Within GGA-PBEsol, Gd3ZrO (P-4m2, no. 115) is found to have a V/N of 22 A^3/atom.
Within PET-OMAD-S (machine-learned potential), InSbTe2 (Fd-3m, no. 227) is found to have a shear sound speed (polycrystalline) of 1.624 km s⁻¹ and a Θ_D (elastic) of 172.4 K.